Calculated properties

crystal & space group & theory & formation enthalpy [eV/atom] \\
\hline
Bi₃SbS₆ & No. 11 & r²SCAN+rVV10 & -0.39 \\
Y₂Ni₂O₇ & No. 2 & r2SCAN & -1.99 \\
Nd₂Se₂S & No. 62 & r²SCAN+rVV10 & -2.29 \\
PdW₄Mo₃S₁₄ & No. 146 & r²SCAN+rVV10 & -0.85 \\